formula & space group & theory & result \\
\hline
LuSc$_{2}$Hf$_{6}$ & Cm, #8 & r²SCAN & formation energy 0.03 eV atom⁻¹ \\
AgAuCl4 & P21/c & HSE06 & theoretical minimum direct energy gap 1.65 eV \\